r2SCAN+rVV10 predicts that the band of the Mo-Cl stretch of Cl bonded to Mo (one mode per cell) at the reacting site before the step O-MoCl3(OH)* + H2O → O-MoCl2(OH)2* + HCl (earlier: MoCl5 binds at O-H and loses Cl as HCl, then H2O replaces the grafted group's Cl with OH, releasing HCl) on α-cristobalite SiO2(101) with a single-silanol density of 4.9 nm⁻² (1.6 nm² per periodic cell) (remark: not checked against measurements; less sure, as it couples to atoms that were held) has an IIR per cell (E ⊥ surface) of 42 km/mol.